With optB88-vdW//r2SCAN+rVV10, we obtain for the reaction MoCl5 → MoCl5* (between the inhibitors) at a full inhibitor layer of butanethiol (bound by BuSH → C4H9S* + ½ H2; 5.9 per nm²), less one molecule per cell, on Mo (110), bare (1.54 nm² cell) (remark: not checked against measurements; the inhibitors move aside, over an unknown barrier) a reaction energy before product desorption, relative to the separated reactants of -3.68 eV.
Calculations on a Si atom (in SiH3; bonded to 3 H, and to 2 Hf of the surface) of reacted Si2H6 (split into SiH3 (on O) and SiH3 (on Hf)) on pristine monoclinic HfO2(-111) (coverage 0.76 per nm²) with HSE06 ΔSCF on r2SCAN+rVV10 geometries (remark: its lab check passed, but had no case like this; other products may be lower) yield an E_B(Si 2p3/2) (adsorbate-free surface E_vac = 0, calibrated to one experimental line) of 104.56 eV.